Simulation summary

Formula & Space group & Case & Method & Remark & Substitution energy [eV] \\
\hline
Y$_{5}$Co$_{2}$Si & Fmmm, No. 69 & Hf$_{\mathrm{Y}}$ center (5-fold site), 1-in-20 replacement & DFT-PBEsol & - & 0.21 \\
palmierite-type Ba$_{3}$Nb$_{2}$O$_{8}$ & - & Ir$_{\mathrm{Nb}}$ center, 1-in-4 replacement & optPBE-vdW & - & 9.22 \\
Sn$_{8}$Ge$_{3}$Si$_{5}$ & Pm, No. 6 & Ga$_{\mathrm{Sn}}$ center (site 2 of 8), 1-in-16 replacement & r²SCAN+SOC & doubtful: it includes the strain energy of another functional's geometry & -0.34 \\
Ba$_{3}$ZrTi$_{2}$O$_{9}$ & Amm2, No. 38 & S$_{\mathrm{O}}$ center (next to 1 Ti), 1-in-18 replacement & DFT-PBEsol & - & 3.43 \\
WMo$_{3}$Se$_{6}$Te$_{2}$ & P$\bar{6}$m2, No. 187 & Sb$_{\mathrm{Te}}$ center, 1-in-6 replacement & HSE06+D3(BJ) & doubtful: it includes the strain energy of another functional's geometry & 1.14 \\
Y$_{5}$NiPb$_{3}$ & P6$_{3}$/mcm, No. 193 & Au$_{\mathrm{Ni}}$ center, 1-in-4 replacement & optB86b-vdW & doubtful: it includes the strain energy of another functional's geometry & -0.73 \\
LaPt$_{4}$Zn & Cmmm, No. 65 & Mg$_{\mathrm{Zn}}$ center, 1-in-6 replacement & r²SCAN+SOC & doubtful: it includes the strain energy of another functional's geometry & -0.28 \\
LaYNi$_{4}$Ga$_{2}$ & P$\bar{6}$m2, No. 187 & Zn$_{\mathrm{Ni}}$ center (next to 3 Ga, 1 La, 3 Ni and 3 Y), 1-in-16 replacement & SevenNet-0 (machine-learned potential) & - & 0.15 \\
Si2Te3 & - & Al substituting for Si (4-fold site) in a sheet, 1 in 16 & DFT-HSE06 & doubtful: it includes the strain energy of another functional's geometry & -0.43 \\
Sr2In3 & C2/m & Ag substituting for In (9-fold site), 1 in 18 & DFT-r2SCAN & - & 0.46 \\
HfNb3O6 & R-3 & La substituting for Hf, 1 in 4 & DFT-HSE06 & - & 1.88 \\
Cs$_{2}$LiIrBr$_{6}$ & P$\bar{3}$m1, No. 164 & Cl$_{\mathrm{Br}}$ center, 1-in-18 replacement & SCAN+rVV10 & doubtful: it includes the strain energy of another functional's geometry & -0.31 \\
HgZn$_{3}$Se$_{2}$Te$_{2}$ & R3m, No. 160 & In$_{\mathrm{Zn}}$ center (site 2 of 3), 1-in-12 replacement & DFT-PBEsol & doubtful: it includes the strain energy of another functional's geometry & 0.47 \\
GeS$_{2}$ & P4$_{2}$/nmc, No. 137 & Ru$_{\mathrm{Ge}}$ center, 1-in-8 replacement & HSE06+D3(BJ) & doubtful: it includes the strain energy of another functional's geometry & 1.77 \\
Sr$_{4}$In$_{2}$N & I4$_{1}$/amd, No. 141 & B$_{\mathrm{N}}$ center, 1-in-4 replacement & DFT-HSE06 & doubtful: a missing or small moment may come from starting with too little spin, or none & 4.67 \\
Mg$_{2}$ZnGa$_{9}$ & P4/mmm, No. 123 & Sn$_{\mathrm{Ga}}$ center (site 3 of 4), 1-in-18 replacement & MACE-MPA-0 (machine-learned potential) & - & 0.23 \\